| Crystal | Case | Functional | Remark | Fermi-referenced Ir 4f7/2 XPS binding energy calibrated to a single measured peak [eV] | Ir 4f7/2 BE shift from the substrate signal [eV] | Ir 4f7/2 core-level shift excluding final-state screening, relative to the same line of the substrate [eV] | Final-state component of the Ir 4f7/2 CLS (referenced to the substrate line) [eV] |
|---|---|---|---|---|---|---|---|
| clean Ir(111) | surface Ir atom (bonded to H and 9 Ir, and to Si of the adsorbate; 0.2 Å above the adsorbate-free surface's top heavy atom; one of 3 alike) beside reacted SiH3Cl (split into ClSi (on Ir) and 3 × H (on Ir)), surface concentration Γ = 0.98 nm⁻² | r2SCAN ΔSCF on r2SCAN+rVV10 geometries | its lab check passed, but had no case like this; other products may be lower | 60.78 | -0.03 | -0.31 | 0.28 |